Computed values

HfNbCN (P-6m2), neutral vacant Hf site, 32-atom cell by PBEsol => mean outward shift of the defect site's first shell of neighbours 0.053 Å, largest shift of a host atom 0.070 Å
ordered AlAs0.5Sb0.5 (P3m1), neutral vacant As site (site 3 of 3), 48-atom cell by PBEsol => mean outward shift of the defect site's first shell of neighbours -0.413 Å, largest shift of a host atom 1.223 Å
RuAl (R-3m), neutral Ru-on-Al antisite, under -1.5% of biaxial strain in the (111) plane, 32-atom cell by PBEsol => mean outward shift of the defect site's first shell of neighbours -0.002 Å, largest shift of a host atom 0.025 Å
Sn2GeSi9 (P31m), neutral vacant Si site (next to 1 Ge, 1 Si and 2 Sn), 36-atom cell by r²SCAN => mean outward shift of the defect site's first shell of neighbours -0.245 Å, largest shift of a host atom 0.395 Å